[r²SCAN] Ir at the Σ5 (310)[001] symmetric tilt grain boundary in bcc Mo, one solute atom per 0.78 nm² (remark: not checked against measurements): free-surface segregation energy from a substitutional site in bulk Mo (negative if bound) (solute at its most stable site on either fracture surface) = -1.13 eV
[r²SCAN] Zr at the Mo/TiN coincidence phase boundary, (110) plane of Mo against the Ti-terminated (111) plane of TiN, one solute atom per 0.98 nm², matched at 14:13 surface cells, rotated by 0.8°, TiN strained by 0.2% and -2.7% (remark: not checked against measurements; an idealized interface, with no sites tried inside the TiN): free-surface segregation energy from a substitutional site in bulk Mo (negative if bound) (solute on the TiN fracture surface) = 0.65 eV